YPd2P2 in P4/nmm by WC -> density of electronic states g(E) within roughly 0.2 eV on either side of the Fermi level 0.287 states/eV per atom
tetragonal Ag2CuSn2 in I4mm by r2SCAN meta-GGA -> density of electronic states g(E) within roughly 0.2 eV on either side of the Fermi level 0.324 states/eV per atom
A15 Mo3Si in Pm-3n, -3% uniaxial strain along [001] by HSE06 hybrid DFT (remark: doubtful) -> density of electronic states g(E) within roughly 0.2 eV on either side of the Fermi level 0.358 states/eV per atom
tetragonal Sc5PSe4 in I4/m, +0.8% uniaxial deformation along [100] by DFT (PBEsol) -> density of electronic states g(E) within roughly 0.2 eV on either side of the Fermi level 0.510 states/eV per atom, strain energy 0.518 meV atom⁻¹, uniaxial normal stress (compression negative) 1.105 GPa
ZrAl3-type Pd3In in I4/mmm, biaxial ε∥ = -1.5%, (110) plane by TM -> density of electronic states g(E) within roughly 0.2 eV on either side of the Fermi level 0.442 states/eV per atom
tetragonal NbRuCu in I4mm by SG4 -> density of electronic states g(E) within roughly 0.2 eV on either side of the Fermi level 0.716 states/eV per atom, mean Fermi speed 2.019 10⁵ m/s, shear modulus (VRH average) 62.59 GPa, Young's modulus (Voigt–Reuss–Hill average) 171.6 GPa, elastic constant C11 262.7 GPa, elastic constant C12 238.1 GPa
tetragonal Sr4CaZn in P4/mmm, biaxial ε∥ = -1.2%, (001) plane by AM05 -> density of electronic states g(E) within roughly 0.2 eV on either side of the Fermi level 0.905 states/eV per atom
Ca2Co2CuO5 in Amm2, -1% biaxial strain in the (001) plane by r2SCAN meta-GGA (remark: doubtful) -> density of electronic states g(E) within roughly 0.2 eV on either side of the Fermi level 0.244 states/eV per atom, electron spin polarization in an energy window around EF -48.90 %
tetragonal CuZr2Sb3 in P-4m2, biaxial ε∥ = +2%, (001) plane by DFT (PBEsol) -> density of electronic states g(E) within roughly 0.2 eV on either side of the Fermi level 0.567 states/eV per atom, strain energy 8.268 meV atom⁻¹, half-trace of the in-plane stress tensor (compression negative) 3.183 GPa
tetragonal Fe6Ga2N in P4/mmm, biaxial ε∥ = +2.4%, (001) plane by TM -> density of electronic states g(E) within roughly 0.2 eV on either side of the Fermi level 0.822 states/eV per atom, electron spin polarization in an energy window around EF -16.71 %, largest local spin magnetic moment μ_spin 2.250 μB
La3IrNi2Pb3 in P-62m, -2.25% biaxial strain in the (0001) plane by r2SCAN meta-GGA -> density of electronic states g(E) within roughly 0.2 eV on either side of the Fermi level 0.464 states/eV per atom, strain energy 9.741 meV atom⁻¹, half-trace of the in-plane stress tensor (compression negative) -2.995 GPa
tetragonal Fe2Pt2PdNi in P4mm by BLYP -> density of electronic states g(E) within roughly 0.2 eV on either side of the Fermi level 0.967 states/eV per atom, electron spin polarization in an energy window around EF -56.24 %, largest local spin magnetic moment μ_spin 2.890 μB
Zr6FeSb2 in P-62m by r2SCAN-L -> density of electronic states g(E) within roughly 0.2 eV on either side of the Fermi level 1.026 states/eV per atom
tetragonal RhCu3 in I4/mmm, [100], [001] shear strain component = +3.6% by MS-B86bl -> density of electronic states g(E) within roughly 0.2 eV on either side of the Fermi level 0.699 states/eV per atom, mean Fermi speed 2.131 10⁵ m/s
Ti2Se3 in R-3m, +2% uniaxial strain along [11-20], other dimensions held by HSE06 hybrid DFT -> density of electronic states g(E) within roughly 0.2 eV on either side of the Fermi level 0.395 states/eV per atom
monoclinic Pt2AgAuGa4 in Pm, biaxial ε∥ = -1%, (010) plane by optB88-vdW -> density of electronic states g(E) within roughly 0.2 eV on either side of the Fermi level 0.287 states/eV per atom
Au2In3Sb2 in Fmm2 by r2SCAN meta-GGA -> density of electronic states g(E) within roughly 0.2 eV on either side of the Fermi level 0.409 states/eV per atom
rhombohedral SnPbAs2 in R3m, [11-20], [1-100] shear strain component = +1.2% by HSE06 hybrid DFT -> density of electronic states g(E) within roughly 0.2 eV on either side of the Fermi level 0.383 states/eV per atom, mean Fermi speed 8.375 10⁵ m/s
monoclinic Ag3Sn5 in Cm by HSE06 hybrid DFT -> density of electronic states g(E) within roughly 0.2 eV on either side of the Fermi level 0.346 states/eV per atom
Zr2NbCo2 in Immm by HSE06 hybrid DFT -> density of electronic states g(E) within roughly 0.2 eV on either side of the Fermi level 0.599 states/eV per atom, shear modulus (VRH average) 45.37 GPa, Young's modulus (Voigt–Reuss–Hill average) 124.6 GPa, polycrystalline Poisson's ratio ν (Hill average) 0.373, vL (polycrystal) 5.345 km/s, transverse acoustic velocity vT in polycrystalline form 2.404 km/s
tetragonal NbMnGa in I4mm by DFT (PBEsol) -> density of electronic states g(E) within roughly 0.2 eV on either side of the Fermi level 1.109 states/eV per atom, mean Fermi speed 1.929 10⁵ m/s, electron spin polarization in an energy window around EF -3.37 %, shear modulus (VRH average) 52.30 GPa, Young's modulus (Voigt–Reuss–Hill average) 143.1 GPa, elastic constant C11 259.1 GPa
Ni3P2 in P-4m2 by DFT (PBEsol) -> density of electronic states g(E) within roughly 0.2 eV on either side of the Fermi level 0.723 states/eV per atom
Ni2Cu7 in Immm, on the lattice of Ag2Cu7 by DFT (PBEsol) -> density of electronic states g(E) within roughly 0.2 eV on either side of the Fermi level 0.731 states/eV per atom, electron spin polarization in an energy window around EF -43.39 %, largest local spin magnetic moment μ_spin 0.400 μB
cubic NbIr2Al in Fm-3m by r2SCAN meta-GGA -> density of electronic states g(E) within roughly 0.2 eV on either side of the Fermi level 1.348 states/eV per atom, mean Fermi speed 2.395 10⁵ m/s
hexagonal Ti4InPbN2 in P-6m2, in the unit cell of Ti4InGeN2 by v2-sregTM -> density of electronic states g(E) within roughly 0.2 eV on either side of the Fermi level 0.653 states/eV per atom
FeCl2F6 in R-3, on the lattice of OsCl2F6 by DFT-LDA (remark: doubtful: the average over energy may be far from the value at the Fermi level itself, and can even change the other way) -> density of electronic states g(E) within roughly 0.2 eV on either side of the Fermi level 0.588 states/eV per atom
CaCo2O3 in Cmmm by DFT (PBEsol) -> density of electronic states g(E) within roughly 0.2 eV on either side of the Fermi level 0.925 states/eV per atom, electron spin polarization in an energy window around EF -72.67 %, largest local spin magnetic moment μ_spin 1.422 μB
tetragonal Ce2Co2SiGeH2 in P4mm by PBEsol+SOC -> density of electronic states g(E) within roughly 0.2 eV on either side of the Fermi level 1.416 states/eV per atom
orthorhombic FeCoPtPd in Pmmm, in the unit cell of FeCoPtNi by DFT (PBEsol) -> density of electronic states g(E) within roughly 0.2 eV on either side of the Fermi level 0.628 states/eV per atom, mean Fermi speed 4.004 10⁵ m/s, electron spin polarization in an energy window around EF -34.81 %, largest local spin magnetic moment μ_spin 2.844 μB, orbital magnetic moment of the most magnetic element 0.058 μB
orthorhombic Ba2CuO3 in Immm, biaxial ε∥ = +2.4%, (001) plane by r2SCAN meta-GGA -> density of electronic states g(E) within roughly 0.2 eV on either side of the Fermi level 0.117 states/eV per atom, strain energy 8.173 meV atom⁻¹, half-trace of the in-plane stress tensor (compression negative) 3.276 GPa
B20 CrGe in P213, at 9 GPa by r2SCAN meta-GGA -> density of electronic states g(E) within roughly 0.2 eV on either side of the Fermi level 0.682 states/eV per atom, electron spin polarization in an energy window around EF 7.96 %, largest local spin magnetic moment μ_spin 1.880 μB
Cu3Sn2Sb in P4/mmm by r2SCAN meta-GGA (remark: doubtful) -> density of electronic states g(E) within roughly 0.2 eV on either side of the Fermi level 0.391 states/eV per atom